Calculated properties

## Si(111) with a single hydrogen atom chemisorbed on each first-layer silicon atom, etch step (*Si)GeH2(OH) + H(g) → *Si• + GeH3(OH)(g) (H• breaking the last Ge-Si back bond, from the Ge side), cell area 1.15 nm²
r²SCAN+rVV10 results
remark: its k-points omit Γ, so the gap may be too wide
position of the slab's lowest empty electronic level after the step and loss of any gaseous product (vacuum level set to zero): -3.95 eV

## low-cristobalite SiO$_{2}$(101) carrying 4.9 single (Q³) SiOH groups per 100 Å², reaction O-Al(iBu)2* → O-AlH(iBu)* + Me2C=CH2 (β-hydride elimination; following O-H* + Al(iBu)3 → O-Al(iBu)2* + isobutane; the grafted Al is bonded to one O and one OH of the surface), cell area 1.63 nm²
HSE06-D3(BJ)//r²SCAN+rVV10 results
slab ε$_{LUMO}$ referenced to the vacuum level (after the step, any evolved gas removed): -1.38 eV

## otherwise saturated Cl/Si(001)-(2×1) surface, reaction F* + H* → HF(g) (recombinative desorption) at the two atoms of one dimer (Si-F and Ge-H), cell area 2.36 nm²
r²SCAN+rVV10 results
remark: its k-points omit Γ, so the gap may be too wide
slab ε$_{LUMO}$ referenced to the vacuum level (after the step, any evolved gas removed): -4.97 eV

## β-Si$_{3}$N$_{4}$(0001) slab with 6.0 NH$_{2}$ and 6.0 NH surface sites per nm², reaction Ga-N-H* + AlMe3 → Ga-N-AlMe2* + CH4 (next cycle's ligand exchange; following N-H* + GaMe3 → N-GaMe2* + CH4 and then N-GaMe2* + NH3 → N-GaMe(NH2)* + CH4 and then N-GaMe(NH2)* + NH3 → N-Ga(NH2)2* + CH4; the grafted Ga is bonded to one N and one NH2 of the surface), cell area 1.50 nm²
HSE06-D3(BJ)//r²SCAN+rVV10 results
slab ε$_{LUMO}$ referenced to the vacuum level (after the step, any evolved gas removed): -0.96 eV

## Ge(100)-(2×1) fully covered by OH–Ge–Ge–H dimers, all oriented the same way within the row, etch step (*Ge)2(*GeH)Ge(OH) + HF(g) + H2O(g) → (*Ge)2GeF(OH) + *GeH2 + H2O(g) (HF breaking the Ge-Ge dimer bond, with H2O as the proton's relay), at the Ge whose 2.51 Å bond ruptures, initially bound to O at 1.80 Å and to Ge at 2.44, 2.45 and 2.51 Å, lateral cell area 1.28 nm²
HSE06-D3(BJ)//r²SCAN+rVV10 results
remark: its k-points omit Γ, so the gap may be too wide
position of the slab's lowest empty electronic level after the step and loss of any gaseous product (vacuum level set to zero): -3.50 eV